Calculated properties

Ni(C2H4)Cl* on Ni(111) | rev-vdW-DF2 | minimum Ni(ads)-Ni(surf) bond distance: 2.35 Å | shortest Cl–Ni bond length between adsorbate and surface: 2.33 Å | length of the longest Ni-C bond within the adsorbed species: 2.01 Å | intra-adsorbate C–H bond length: 1.09 Å | C-C bond length of the adsorbed species: 1.40 Å | intra-adsorbate Ni–Cl bond length: 2.33 Å